Within GW (G0W0@PBE), LiF (Fm-3m) (at 3 GPa) is found to have a calculated bandgap of 14.22 eV. Experiment gives LiF (Fm-3m) at ambient pressure a band gap of 14.0 eV (approximate value).